Computed values

At the HSE06 on r2SCAN geometries level, an interstitial Rh atom in a-SiOₓ (x = 1.5) (net charge +2, Fermi energy at midgap, cell average over ground-state sites) (remark: not checked against measurements; the glass is a bond-switching model; the glass settled further in some cells; charge or spin leaves the guest in some cells) shows a solution energy (against a free Rh atom) of -0.75 eV.
At the r²SCAN level, the fcc Cu Σ13 (510)[001] symmetric tilt grain boundary containing Zr (substitutional at the most open Cu site, one solute per 0.98 nm²) (remark: this method missed its lab check) shows a segregation energy from a substitutional site in bulk Cu (negative if bound) of -1.86 eV.
According to rev-vdW-DF2, a bilayer of H-WSTe (Te-W-S from the bottom) on H-WSTe (S-W-Te from the bottom) in AbA BaB stacking (stacking notation starts at the bottom, capitals mark anions) (remark: not checked against measurements) has a valence band maximum relative to the vacuum above of -5.919 eV and a conduction band minimum relative to the vacuum above of -4.880 eV.
According to rev-vdW-DF2, an ordered monolayer of the carboxylic acid C7H6O2 (R-COOH → RCOO* + ½ H2, R = phenyl) on clean Pt(111) (grafting density 3.75 molecules/nm², 1 per simulation cell) (remark: this kind of calculation missed its lab check) has a monolayer thickness (from the uncoated surface's top atom to the molecules', not counting H) of 6.9 Å.
At the ωB97M-V/SMD//B3LYP-D4 level, the aqueous cleavage of the Sc-N bond of ScCl2(H2O)-NHSc(OH)2(H2O) (a cluster model of ScN) by HF with H3O⁺ (3 further explicit waters, etchant at 1 mol/L, its parts already together, a path on which the metal first binds the new group) (remark: this method missed its lab check; includes the metal's uptake of water; the metal may hold too few waters; forms with a further bridge, which can be much lower, were left out) shows a Gibbs energy of the reactant complex relative to the separated reactants (25 °C) of -176.2 kJ/mol, a Gibbs energy of the first transition state relative to the separated reactants (Sc-F forms, 25 °C) of -148.4 kJ/mol, a Gibbs energy of the intermediate relative to the separated reactants (with the bond whole and a new group other than water on the metal, 25 °C) of -210.5 kJ/mol and a Gibbs energy of the product complex relative to the separated reactants (25 °C) of -278.3 kJ/mol.
According to r2SCAN molecular dynamics, the recoil ejection of GaF2 from the surface of amorphous InGaZnO4 bearing OH, reconstructed and then loaded with 6.9 HF per square nanometre (11.92 eV of recoil energy imparted along the outward normal to the entire GaF2 moiety, attached via 2 Ga–O bonds with its Ga lying 1.08 Å beneath the topmost atom, 1.16 nm² simulation cell, 0 K, single run) (remark: a learned potential made the glass) has a kinetic energy of the GaF2 along the normal (at 11.8 fs) of 10.34 eV, a kinetic energy of the GaF2 along the normal (at 23.8 fs) of 7.87 eV, a kinetic energy of the GaF2 along the normal (at 38.8 fs) of 5.26 eV, a kinetic energy of the GaF2 along the normal (at 56.8 fs) of 3.09 eV, a kinetic energy of the GaF2 along the normal (at 82.3 fs) of 1.59 eV and a kinetic energy of the GaF2 along the normal (at 113.8 fs) of 1.15 eV.
According to r2SCAN+rVV10, the band of the Hf-N stretch of N bonded to two C and Hf (mixed with the torsion of CH3 bonded to N; one mode per cell) at the reacting site after the step SiMe2(NMe2)2 → SiMe2(NMe2)* + NMe2* on m-HfO2(-111) surface without adsorbates (lateral cell size 1.3 nm²) (remark: not checked against measurements; the product may have lower forms; less sure, as it couples to atoms that were held) has an infrared intensity (per cell, field normal to the surface) of 3.7 km/mol.
According to HSE06, a defect pair of hafnium substituting for aluminum and calcium substituting for aluminum in corundum (alumina) (charge +1, spin 1/2, about C1 symmetry, nucleus: Hf with 6 O at 2.00 to 2.07 Å, part of the defect, 5.35 Å from the atom with the most spin) has a net spin on the atom (in its Voronoi cell) of 0.000 electrons.
At the HSE06 level, Te on As's site next to a vacancy of Ga in zinc-blende GaAs (F-43m) (charge -1, spin 1/2, about Cs symmetry, nucleus: As with 3 Ga at 2.45 Å, with the most spin) (remark: sensitive to the k-mesh) shows a net spin on the atom (in its Voronoi cell) of 0.481 electrons, a net s spin on the atom (in its PAW sphere) of 0.020 electrons, a net p spin on the atom (in its PAW sphere) of 0.241 electrons and a net d spin on the atom (in its PAW sphere) of -0.001 electrons.
According to DD-r2SCAN, chromium substituting for zinc in cubic zinc selenide (total magnetization (μB): 3 for q = +1, 4 for q = 0) (remark: such barriers missed their lab check, and real ones can be far lower) has a Marcus capture barrier (electron capture at charge +1) of 2.37 eV and a Marcus capture barrier (hole capture at charge 0) of 0.06 eV.
At the r²SCAN level, Mg-doped tetragonal (P42/nmc) Hf0.25Zr0.75O2 with Mg on 3.12% of cation sites and compensating vacancies on 1.56% of O sites (0 GPa, Zr24Hf7MgO63 quasirandom supercell, single configuration) (remark: not checked against measurements) shows a shortest edge of the pseudocubic cell of 5.085 Å, a middle edge of the pseudocubic cell of 5.085 Å and a longest edge of the pseudocubic cell of 5.205 Å.
At the HSE06 level, a defect pair of titanium substituting for aluminum and hafnium substituting for aluminum in wurtzite aluminum nitride (P63mc) (charge +1, spin 1/2, about Cs symmetry, nucleus: Al with 4 N at 1.87 to 1.91 Å, 2.96 Å from the atom with the most spin, mean of 2 alike) (remark: the isotropic part lacks core polarization) shows a principal ²⁷Al hyperfine value (smallest in size) of 2.81 MHz, a principal ²⁷Al hyperfine value (middle in size) of 3.11 MHz and a principal ²⁷Al hyperfine value (largest in size) of 4.87 MHz.
According to LAK on r2SCAN geometries, an O atom (bonded to 1 In, 1 Ga and 1 Zn; 2.69 Å from the defect) at an O vacancy (charge +2; the missing O was bonded to 3 In and 1 Zn; nearest metals In at 2.3 Å, In at 2.3 Å, In at 2.4 Å, Zn at 2.8 Å and Zn at 3.3 Å) in non-crystalline In–Ga–Zn oxide with [In]:[Ga]:[Zn] = 2:1:3 (remark: such values missed their lab check; a learned potential made the glass) has a quadrupole coupling C_Q of ¹⁷O of 4.92 MHz.
At the r2SCAN ΔSCF on r2SCAN+rVV10 geometries level, an F atom (bonded to 2 W of the surface; one of 3 alike) of the adsorbed product of the step WF4* → WF3* + F* (earlier: WF6 dissociates at its bond to F, then the fragment gives F to the face) on bare W(110) (coverage 0.88 per nm²) (remark: not checked against measurements; the product may have lower forms) shows a core-level F 1s binding-energy shift (relative to F bonded to W in gaseous WF6, after adding the adsorbate-free surface's work function) of -4.06 eV, an initial-state part of the F 1s shift (relative to F bonded to W in gaseous WF6, after adding the adsorbate-free surface's work function) of -0.94 eV and a final-state (screening) part of the F 1s shift (relative to F bonded to W in gaseous WF6, after adding the adsorbate-free surface's work function) of -3.12 eV.
At the LAK on r2SCAN geometries level, a Ga atom (bonded to 5 O; 3.73 Å from the defect) at interstitial H (charge -1; as H on metal; nearest metals Zn at 1.6 Å, Ga at 2.9 Å, Zn at 3.0 Å, Zn at 3.2 Å and Ga at 3.4 Å) in amorphous Ga-Zn oxide (Ga:Zn = 1:2) (remark: such values missed their lab check; a learned potential made the glass; usually not the lowest form at this charge) shows a quadrupole coupling C_Q of ⁷¹Ga of 20.7 MHz.
According to r²SCAN, palladium hopping between interstitial positions in tetragonal germanium dioxide (path: the lowest for long-range travel along one line, charge 0) (remark: a rival form or path lies close; not checked against measurements) has a migration volume (positive if pressure raises the barrier) of 1.4 Å³, a slope of the migration barrier with tensile biaxial strain in the (001) plane of -120 meV/%, a slope of the migration barrier with tensile strain under uniaxial stress along [100] (minimum over orientations) of -46 meV/% and a slope of the migration barrier with tensile strain under uniaxial stress along [100] (maximum over orientations) of -18 meV/%.
According to HSE06 on r2SCAN geometries, an In atom (bonded to 5 O; to 6 O without the defect; 2.18 Å from the defect) at an O vacancy (charge 0; the missing O was bonded to 4 In; nearest metals In at 1.8 Å, In at 1.9 Å, In at 2.2 Å, In at 2.9 Å and In at 3.5 Å) in glassy In2O3 (remark: such values missed their lab check, which had only other elements; a learned potential made the glass; it may ionize in a larger cell) has a quadrupole coupling C_Q of ¹¹⁵In of -210 MHz.
At the RPBE//rev-vdW-DF2 level, the reaction SiH2Cl2* → SiH2Cl* + Cl* on Si-terminated PtSi(011) (axes b < a < c) precovered with 6.3 Cl per nm² (1.58 nm² cell) (remark: the barrier may be too high, as the path starts above the reactants' lowest state; the surface itself rearranges; the layer rearranges into a higher form than its reference, and a lower one may exist; it binds differently on the clean surface) shows an energy of the transition state less that on the clean surface, both relative to the gas of 2.62 eV.
At the r²SCAN level, an O atom (bonded to 4 Zn; 3.46 Å from the defect) at interstitial H (charge -1; as a hydroxyl; nearest metals Zn at 2.4 Å, Zn at 2.5 Å, Zn at 2.8 Å, Zn at 2.8 Å and Zn at 2.8 Å) in amorphous In-Zn oxide (In:Zn = 1:1) (remark: not checked against measurements; a learned potential made the glass; it may ionize in a larger cell; metals trap two of the electrons, and in HSE06 such forms are almost never as stable as charge +1; without the cell's charged background, about 0.2 eV higher per unit of positive charge; with the core hole its sign may differ) shows an initial-state O 1s binding-energy shift (relative to its element's mean in the defect-free film) of 0.07 eV and an initial-state O 1s binding-energy shift (relative to the same atom without the defect) of 0.01 eV.
According to r²SCAN, (010) cleavage of gallium oxide (C2/m) (β-Ga2O3 type, monoclinic angle 104°, a > c > b) (remark: this method missed its lab check; a lower structure may be missing; may depend on the slab's thickness; the clean faces are a reconstruction, which may need heat to form; leaves out plastic flow and lattice trapping) has a Griffith mode-I fracture toughness (lowest over the crack front's directions) of 0.85 MPa m^0.5 and a Griffith mode-I fracture toughness (highest over the crack front's directions) of 0.94 MPa m^0.5.
According to GGA-PBEsol, an anatase TiO2 supercell of 16 formula units with 1 Ti replaced by Gd and 1 H added interstitially (minimum-energy configuration among those sampled, fully optimized, Pm symmetry, axes as in undistorted anatase, ordered a ≤ b) (remark: not checked against measurements; functionals disagree on whether it's polar; includes local shifts around the defects) has a mean polar displacement of Ti along a of 0.000 Å, a mean polar displacement of Ti along b of 0.004 Å, a mean polar displacement of Ti along c of 0.004 Å and an ionic polarization from formal charges of 0.8 μC/cm².
At the HSE06 on r2SCAN geometries level, an H atom (neighbours Zn at 1.72 Å (which has 3 O), Zn at 1.75 Å (3 O); nearest O at 2.71 and 2.80 Å) at an O vacancy holding two H (charge 0; as two H on metals; the missing O was bonded to 1 Ga and 3 Zn; nearest metals Zn at 1.7 Å, Zn at 2.0 Å, Ga at 2.3 Å, Zn at 2.9 Å and Ga at 3.2 Å) in non-crystalline In–Ga–Zn oxide with [In]:[Ga]:[Zn] = 1:3:2 (remark: such values missed their lab check, which had only other elements; a learned potential made the glass) shows a quadrupole coupling C_Q of ²H of -0.040 MHz and a field-gradient asymmetry η of 0.87.
At the rev-vdW-DF2 level, an ordered monolayer of the phosphonic acid C12H27O3P (R-PO(OH)2 → RPO3H* + ½ H2, R = dodecyl) on uncoated beta-Mo2N(001) (grafting density 3.69 molecules/nm², 2 per simulation cell) (remark: this kind of calculation missed its lab check; r2SCAN+rVV10's magnetism here may be an artefact; such tilts were far too large; protons moved, so the layer isn't quite the equation's product) shows a mean tilt of the tails from the surface normal of 46.5 degrees.
According to PBEsol on HSE06 geometries, an O vacancy (charge +2; 0.9 Å into the amorphous Al2O3 from the interface; nearest its centre are O at 1.7 Å, Zr at 2.5 Å and O at 2.7 Å) in a stack of amorphous ZrO2 on amorphous Al2O3 (remark: atoms' shifts narrowly missed their lab check; one small model of the interface; includes a wider rearrangement of the stack; atoms move off their sites) has an initial-state Al 2p binding-energy shift caused by the defect (one atom 3.4 Å from the defect's centre) of 0.38 eV, an initial-state O 1s binding-energy shift caused by the defect (one atom 3.4 Å from the defect's centre, the lower in value of 2 sorts there) of 0.56 eV, an initial-state O 1s binding-energy shift caused by the defect (one atom 3.4 Å from the defect's centre, the higher in value of 2 sorts there) of 0.91 eV, an initial-state Zr 3d binding-energy shift caused by the defect (one atom 3.5 Å from the defect's centre) of 0.56 eV and an initial-state O 1s binding-energy shift caused by the defect (one atom 3.6 Å from the defect's centre) of 0.42 eV.